Simulation summary

Crystal & Case & Theory & Remark & Indium 3d core-level binding energy minus its mean value in the film without defects [eV] \\
\hline
InGaZnO$_4$ (amorphous) & In atom (neighbours O at 1.99, 2.02, 2.07 and 2.23 Å; nearest metal Zn at 2.97 Å; 2.47 Å from the defect) at an O vacancy (charge +2; the missing O was bonded to 1 In, 1 Ga and 1 Zn; nearest metals Ga at 2.1 Å, Zn at 2.1 Å, In at 2.5 Å, Ga at 3.0 Å and Zn at 3.4 Å) & LAK ΔSCF on r²SCAN geometries & not checked against measurements; a learned potential made the glass; without the cell's charged background, about 0.2 eV higher per unit of positive charge & 0.21 \\